When a short-circuited TiN(111)/Hf₀.₅Zr₀.₅O₂(001)/TiN(111) capacitor with a polar Pca2_1 film and Ti-terminated electrodes (8 cation planes thick, ordered alloy, rock-salt TiN strained to fit the film, abrupt single-domain model, polarization counted from cubic fluorite, with 1/2 O removed for each outermost cation at its top interface, polarized away from the top interface, at the interface that the polarization points away from) is calculated with r²SCAN+rVV10 (remark: not checked against measurements; the film became distorted at an interface), the interface distance d from the film's terminal cations to the electrode's first atomic layer is 2.70 Å, the rumpling of the electrode's first atomic plane is 0.10 Å, the net Bader charge on the half of the electrode adjacent to the interface is 3.15 e/nm², the average Bader charge of the film's outermost O atoms is -1.44 e and the height of the film's outermost O atom relative to its last cation plane is 1.46 Å.
When a ferroelectric Pca2_1 Hf₀.₅Zr₀.₅O₂(001) film sandwiched between W(110) electrodes under short-circuit conditions (8 cation planes thick, ordered alloy, bcc W strained to fit the film, abrupt single-domain model, polarization counted from cubic fluorite, with La in place of all the outermost cations and 1/2 O removed for each outermost cation at its top interface, polarized toward the top interface, at the interface that the polarization points toward) is calculated with r²SCAN+rVV10 (remark: not checked against measurements; the film reconstructed here), the interface distance d from the film's terminal cations to the electrode's first atomic layer is 2.97 Å, the rumpling of the electrode's first atomic plane is 0.41 Å, the net Bader charge on the half of the electrode adjacent to the interface is -1.46 e/nm², the average Bader charge of the film's outermost O atoms is -1.27 e and the height of the film's outermost O atom relative to its last cation plane is 0.78 Å.